1. tetragonal BeHgTe2 (I-42d): DFT (r2SCAN) density 6.85 g/cm³, signed distance to the hull of all other phases (positive above) 19 meV per atom, atomization energy per atom 2.51 eV per atom
2. monoclinic B4C (Cm): BSE on r²SCAN X-ray linear dichroism (XLD) at the carbon K edge 6.80 Mb, E_CBM − E_peak for the first C K-edge XANES peak (BSE) 0.6 eV
3. orthorhombic MnNi5 (Cmmm): OFR2 density 8.97 g/cm³, N(E_F) 0.76 per eV per atom
4. NaReO4 (I41/a): hybrid DFT (HSE06) volume 14.5 Å³/atom
5. ScV2Al4 (I4/mmm), (110) surface: DFT (r2SCAN) specific surface energy 1.78 J/m^2
6. monoclinic Cd4GeSe6 (Cc): r²SCAN+rVV10 phononic thermal conductivity κ_ph parallel to the crystallographic a axis at 300 K from the BTE at the r2SCAN level 0.85 W/mK, phonon thermal conductivity along b at 300 K from r²SCAN Boltzmann transport calculations 0.73 W/mK, phonon thermal conductivity along the c axis at 300 K from r2SCAN Boltzmann transport calculations 0.84 W/mK, phonon mean free path at 50% cumulative lattice thermal conductivity at 300 K (BTE, r2SCAN) 60.3 nm, Tr(κ_L)/3 of the isotopically pure material at 300 K (BTE, r2SCAN functional) 0.81 W/mK, fractional four-phonon contribution to the inverse lifetime of heat-carrying phonons at 300 K from Boltzmann transport theory at the r2SCAN level 23.1 %
7. olivine-type Mg2Se4Sn: r²SCAN+rVV10 density 4.59 g/cm³, signed distance to the hull of all other phases (positive above) 11 meV per atom, atomization energy per atom 3.58 eV per atom
8. monoclinic O9ScTa3 (P2_1/m): DFT (r2SCAN) optical dielectric constant calculated with r2SCAN 5.14
9. monoclinic Ca4O9Tl3 (C2/m): DFT (r2SCAN) density 6.82 g/cm³, signed distance to the hull of all other phases (positive above) 52 meV per atom, atomization energy per atom 4.45 eV per atom, N(E_F) 0.27 per eV per atom
10. cubic Cu2GaZr (Fm-3m), spin-orbit: if heavy: anisotropic Eliashberg theory in r²SCAN r2SCAN superconducting critical temperature from the anisotropic Eliashberg equations with any spin–orbit coupling (SOC) correction applied 0.6 K
11. LuAuO2 (P63/mmc): Boltzmann equation in r²SCAN wave-like tunneling fraction of the lattice thermal conductivity at 300 K from the Boltzmann transport equation with r2SCAN 1.51 %, lattice thermal conductivity anisotropy ratio κ_max/κ_min at 300 K (BTE, r2SCAN) 1.15, worst-direction phonon thermal conductivity k_ph at 300 K (Boltzmann transport, r2SCAN) 9.07 W/mK, mean ratio of phonon line width to phonon frequency at 300 K (DFT-BTE, r2SCAN) 2.76 %, isotropic average of the lattice thermal conductivity at 300 K at the r2SCAN level 10.0 W/mK
12. tetragonal Ca2F8LaNa (I4/mmm): DFT (r2SCAN) formation energy from the elements -4.12 eV per atom
13. monoclinic CaLaMnNbO6 (Pc): DFT (r2SCAN) calculated bandgap energy 1.74 eV
14. cubic Al3RuSc4 (Im-3m): DFT (r2SCAN) magnetic moment per atom 0.00 μB per atom
15. takedaite (B2Ca3O6): r²SCAN0 formation energy from the elements -3.18 eV per atom; vs observed: formation enthalpy = -3420 kJ/mol (298 K)
16. (110) cubic GeNi6Pr12 surface (Im-3), no spin: DFT (r2SCAN) specific surface energy 0.90 J/m^2
17. monoclinic Ag2HgS2Se2Sn (C2): TASK calculated smallest vertical gap minus fundamental gap at the TASK level 0.00 eV
18. orthorhombic La4O4S3 (Amm2): r²SCAN+rVV10 bulk modulus 89 GPa
19. cubic Ce3Pt3Sb4 (I-43d): r²SCAN+rVV10 volume 23.4 Å³/atom
20. (100) monoclinic BaHg2Sn2 surface (C2/m): DFT (r2SCAN) E_vac − E_F 3.06 eV
21. hexagonal Mg3O5Si (P6_3mc): Boltzmann equation in r²SCAN wave-like tunneling fraction of the lattice thermal conductivity at 300 K from the Boltzmann transport equation with r2SCAN 41.42 %, r2SCAN anisotropy ratio (max/min) of the lattice thermal conductivity κ_L at 300 K 1.26, lattice thermal conductivity along the least conductive direction at 300 K (r2SCAN) 1.73 W/mK, mean relative phonon linewidth at 300 K (r2SCAN) 6.7 %, average κ_L at 300 K (BTE, r2SCAN) 1.88 W/mK
22. L12 Pd3Sn: DFT (r2SCAN) density 11.33 g/cm³, signed distance to the hull of all other phases (positive above) -42 meV per atom, atomization energy per atom 4.37 eV per atom, N(E_F) 0.21 per eV per atom
23. tetragonal BaNb7O9 (P4/mmm): DFT (r2SCAN) r2SCAN logarithmically averaged phonon energy ħω_log 27.8 meV, twice the first moment of the Eliashberg function α²F(ω) in r2SCAN 351 meV²
24. tetragonal Ba3Sn2 (P4_32_12): at 0 K, r²SCAN+rVV10 largest clamped electro-optic coefficient 0.70 pm/V, max. n³r^S 57.1 pm/V, maximum clamped electro-optic figure of merit n³r/ε (ε along the field) 2.08 pm/V
25. monoclinic Cu2In2S3Te (C2), temperature: 300, mass of: In, mass: 69.7: Boltzmann equation in r²SCAN, with In's mass set to 69.7 average lattice thermal conductivity at 300 K (BTE, r2SCAN) with the atomic mass of one element changed 6.14 W/mK, largest principal value of the r2SCAN BTE lattice thermal conductivity tensor at 300 K with the mass of one element artificially altered 6.38 W/mK, smallest principal component of the lattice thermal conductivity tensor at 300 K from the Boltzmann transport equation with r²SCAN and a modified mass for one element 5.97 W/mK, lattice thermal conductivity anisotropy κ_max/κ_min at 300 K with one element's mass changed (BTE, r2SCAN) 1.07, κ_lat (avg., isotopically pure, 300 K, r2SCAN-BTE, mass of one element modified) 6.19 W/mK, mean phonon Γ/ω at 300 K (r2SCAN BTE, atomic mass of one species altered) 2.54 %
26. monoclinic Cu2Se3Si (Cc): hybrid DFT (HSE06) calculated lowest direct bandgap 1.50 eV, calculated SOC-corrected band gap 1.46 eV, density 5.16 g/cm³, signed distance to the hull of all other phases (positive above) -19 meV per atom; vs observed: density = 5.237 g/cm³ (β, monoclinic, X-ray density)
27. orthorhombic AgK2P (Cmcm): r²SCAN's bands fitted to HSE06's (with spin-orbit coupling) energy gap E_g of the band structure used, at the HSE06+SOC level 1.82 eV
28. monoclinic Cd2SeTe3Zn2 (C2): AMSET without the carriers' screening of phonons (r²SCAN's bands fitted to HSE06's, with spin-orbit coupling) Fröhlich scattering fraction for holes in the impurity-free crystal at 600 K 95 %, AMSET p-type PF_best/PF_worst at 600 K and the optimal doping for the best axis 1.0, p-type PF_max (AMSET, best axis, 600 K) 11.6 μW/(cm K²), σ (p = 10¹⁹ cm⁻³, 600 K, AMSET) 33 S/cm, hole mobility at p = 10¹⁹ cm⁻³ and 600 K (AMSET) 21 cm2/V·s
29. monoclinic Ag5Se6Sr2Y (C2/m): hybrid DFT (HSE06) calculated bandgap energy 1.96 eV
30. tetragonal Al3CuSb2Te2 (P-4m2): PBEsol, with HSE06's band energies acoustic scattering fraction of the p-type resistivity ρ_ac/ρ (nearest 5%) 15 %, momentum scattering time of holes 100 fs, μ_p ∥ c (uniaxial crystal) 360 cm2/V·s, μ_p along the axis of maximum hole mobility, from full matrix elements 380 cm2/V·s, absolute value of the Seebeck coefficient S at p = 10¹⁸ cm⁻³ (p-type, same model) 380 uV/K, valence-band DOS mass m*_DOS based on HSE06 band energies 0.48 m0
31. triclinic Br4NaNd (P-1): DFT (r2SCAN) formation energy from the elements -2.04 eV per atom
32. tetragonal MgTe5Zn4 (I-4), temperature: 300: r²SCAN+rVV10 phonon thermal conductivity along the c axis at 300 K from r2SCAN Boltzmann transport calculations 13.67 W/mK